compound, space group, expt., functional, computed direct band gap [eV]
B3 AlP, -, "smallest direct gap 3.6 eV (cubic, 4.2 K, at Γ point)", PBE+D3, 3.223
ordered Hf0.5Zr0.5Se2, "I41/a, tetragonal", -, DFT-PBEsol, 0.647